DFT results

Σ67 (337)[1-10] symmetric tilt grain boundary in rock-salt MgO by DFT-r2SCAN (remark: not checked against measurements) => work of separation per unit area 2.25 J m-2
hafnium mononitride (space group Fm-3m), vanadium at an interstitial site by PBEsol on r2SCAN geometries (remark: not checked against measurements) => dissolution energy of V, referenced to bulk V 8.54 eV
Rh_Ta in Al3Ta(110) (Al-terminated, site depth 1.3 Å) by BEEF-vdW on rescaled rev-vdW-DF2 geometries (remark: the same calculation in rev-vdW-DF2 missed its lab check on pure metals) => E_sub (Rh replacing Ta, solid Rh and Ta as references) -0.30 eV, segregation energy relative to the equivalent site 4.0 Å below the surface (negative if this site is favored) 0.15 eV
cubic yttria (space group Ia-3), F substitutional on O (F_O), net spin moment: 1 μB for charge 0, 0 μB for charge -1, metastable defect configuration for charge 0 by DFT-r2SCAN (remark: it has rearranged away from the named sites; such energies were too low in their lab check) => optical ionization energy (vertical) for electron detrapping from charge -1 1.49 eV
cubic BAs (space group F-43m), Li on B's site by DFT-r2SCAN => no. of unpaired e⁻ (charge 0) 0.0, no. of unpaired e⁻ (charge -1) 1, no. of unpaired e⁻ (charge -2) 0.0, local magnetic moment on the Li atom in charge state -1, within its PAW sphere 0.05 μB
Ge(100)-(2×1), with one OH and one H on each dimer, and every OH on the same side of the row, band of the Hf-N stretch of N bonded to two C and Hf (mixed with the N-C stretch of CH2 bonded to C and N; the 2nd highest in wavenumber of 3 such; one mode per cell) at the reacting site after the step O-H* + Hf(NEtMe)4 → O-Hf(NEtMe)3* + HNEtMe, 1.3 nm² cell by DFT-PBEsol (remark: not checked against measurements; the product may have lower forms; rough, from few k-points) => IR intensity per cell summed over both in-plane directions 41 km/mol
the reaction CF2C(O)CHC(CF3)O* → CF3C(O)CHC(CF)O* + F* on Al/Cu-terminated θ-CuAl2(101) by optB88-vdW//rev-vdW-DF2 (remark: not checked against measurements) => reaction energy for separately adsorbed reactants and products -2.30 eV
Q³ α-cristobalite SiO2(101) surface (4.9 SiOH nm⁻²), band of the Si-O stretch of O bonded to Mg and Si (the higher in wavenumber of 2 such; one mode per cell) at the reacting site before the step Mg-O-H* + HfCl4 → Mg-O-HfCl3* + HCl (earlier: MgCp2 binds at O-H and loses Cp as CpH, then H2O replaces the grafted group's Cp with OH, releasing CpH), supercell cross-section 1.6 nm² by rev-vdW-DF2 (remark: not checked against measurements; other bonds also changed, which the equation doesn't show) => per-cell infrared absorption intensity for light polarized normal to the surface 240 km/mol
reactant complex of the gas-phase oxidative addition Cu(acac) + N2H4 → Cu(acac)(NH2)2, singlet; acac: acetylacetonate by ωB97X-D3(BJ) => entropy minus the summed entropies of the isolated reactants, all at 1 bar and 298 K -150.5 J/(mol K), q_Hirshfeld (first reactant fragment) -0.14 e
reaction Al(C2H5)Cl* → AlCl* + C2H5* on Al/Cu-terminated η2-CuAl(001) (axes b < c < a) by optB88-vdW//rev-vdW-DF2 (remark: this method puts whole depositions too far uphill) => reaction energy for separately adsorbed reactants and products -0.02 eV
wurtzite AlN with 4.17% Nd on the cation sublattice, σ = 0, Al46Nd2N48 SQS (one configuration), lowest path found for P reversal of 48 f.u., no constraint on the path by HSE06 on r2SCAN+rVV10 geometries (remark: not checked against measurements) => polarization switching barrier 77.6 meV per formula unit
dissociation of adsorbed CCO into adsorbed C2 and O on CHC-precovered Rh(111) (3.0 CHC per nm²), cell cross-section 1.01 nm^2 by r2SCAN+rVV10//rev-vdW-DF2 (remark: not checked against measurements; the slab's lower magnetic state isn't used) => reaction energy for separately adsorbed reactants and products 1.08 eV
a-Al2O3 (7.2 OH/nm²), F atom (in F5W; bonded to W) of the adsorbed product of the step O-H* + WF6 → O-WF5* + HF, adsorbed at an areal density of 0.90/nm² by HSE06 ΔSCF on r2SCAN+rVV10 geometries (remark: its lab check passed, but had no case like this; one small patch, and a learned potential made the glass; the surface is metastable, as it has a lower form; the product may have lower forms; less sure, as electrons probably drifted into a level that the hole pulls down) => F 1s core-level binding energy (CLBE, from the surface's pre-adsorption vacuum level, aligned to one measured peak) 690.41 eV
bare W(110) surface, Cl atom (bonded to 3 W of the surface; one of 2 alike) of the adsorbed product of the step WCl4* → WCl3* + Cl* (earlier: WCl5 dissociates at its bond to Cl), adsorbed at an areal density of 0.88/nm² by r2SCAN on r2SCAN+rVV10 geometries (remark: the product may have lower forms) => Bader atomic charge q(Cl) in the electronic ground state -0.62 e, QTAIM charge of Cl in the presence of the core hole, including the hole's charge -0.11 e, Bader electron gain ΔN of the adsorbate in response to core ionization (overestimates the transferred charge) 0.57
niobium trialuminide (space group I4/mmm), vacancy-mediated Os diffusion, Al-site substitutional–vacancy pair, vacancy also on the Al site by optB86b-vdW on r2SCAN geometries (remark: the same calculation in r2SCAN missed its lab check) => Ea for diffusion at constant cv 1.09 eV
C2H5* → C2H4* + H* on the Al-terminated NiAl(100) surface by rev-vdW-DF2 => dTS(C-H), breaking bond 1.57 Å, TS imaginary mode frequency with a frozen slab (absolute value) 1242 cm^-1, Q_ads^TS (Bader, net) -1.45 e, ZPE difference between transition state and initial state -0.19 eV